DFT results

| crystal | method | result |
|---|---|---|
| CH3CH on Al-terminated θ-CuAl2(001) | rev-vdW-DF2 | nearest-neighbour C_ads–Al_surf distance 2.00 angstrom; maximum C–H bond distance in the adsorbate 1.11 angstrom; C–C bond length in the adsorbate 1.53 angstrom |
| CH3CHNCH3 adsorbed on the Al-terminated RuAl(100) surface | rev-vdW-DF2 | nearest-neighbour C_ads–Al_surf distance 2.11 angstrom; nearest-neighbour N_ads–Al_surf distance 1.98 angstrom; C–C bond length in the adsorbate 1.52 angstrom; maximum C–N bond distance in the adsorbate 1.52 angstrom |
| adsorbed CCHCHCC on Al/Sc-terminated Al3Sc(111) | rev-vdW-DF2 | nearest-neighbour C_ads–Al_surf distance 2.00 angstrom; nearest-neighbour C_ads–Sc_surf distance 2.17 angstrom; longest C-C bond length in the adsorbate 1.41 angstrom; maximum C–H bond distance in the adsorbate 1.10 angstrom |